Computed values

r2SCAN gives Mn$_3$FeO$_8$H (Pm) a density of 5.05 g/cm3, an E$_{hull}$ (compound itself excluded from the hull) of 22 meV/atom and an E$_{coh}$ per atom of 4.84 eV atom⁻¹.
r²SCAN+rVV10 predicts that CoMnO$_4$H (Pm) has a computed smallest direct band-gap energy E$_g$,dir of 0.91 eV.
r²SCAN+rVV10 gives K2Cu2GeS4 (C222) a total magnetic moment per atom of 0.0 μB per atom.
r2SCAN gives RuAgF$_7$ (C2/m) a total magnetic moment per atom of 0.0 μB per atom.
PBE predicts that Be$_2$BaAs$_2$ (I4/mmm) (ISPIN = 1) has a formation energy from the elements of -0.6 eV atom⁻¹.
PBE predicts that PtK$_2$Br$_6$ (P2$_1$/c) has a density of 4.18 g/cm3, an E$_{hull}$ (compound itself excluded from the hull) of -75 meV/atom and an E$_{coh}$ per atom of 2.74 eV atom⁻¹. Measurements on PtK2Br6 (Fm-3m) find a density of 4.54 g/cm³.
r²SCAN+rVV10 gives Nb5S2 (I4/mmm) (no spin) an average volume per atom of 17 A^3/atom.
r2SCAN gives Co$_2$TiScH$_6$ (Amm2) a density of 4.88 g/cm3, an E$_{hull}$ (compound itself excluded from the hull) of 29 meV/atom, an E$_{coh}$ per atom of 3.62 eV atom⁻¹ and a density of states at the Fermi level of 0.14 per eV per atom.
r2SCAN predicts that K2NaIrF6 (Fm-3m) has an average volume per atom of 15 A^3/atom.
PBE force theorem, mean field gives NiNa$_3$O$_3$ (Cmc2$_1$) (transition: Néel) a mean-field Néel temperature from the magnetic force theorem of 524 K.
PBE gives Ga$_2$MnNaAs (P4/nmm) a formation energy from the elements of -0.2 eV atom⁻¹.
r2SCAN predicts that CoCrSb$_2$ (P$\bar{3}$m1) has a density of 7.90 g/cm3, an E$_{hull}$ (compound itself excluded from the hull) of 25 meV/atom, an E$_{coh}$ per atom of 3.42 eV atom⁻¹ and a density of states at the Fermi level of 0.36 per eV per atom.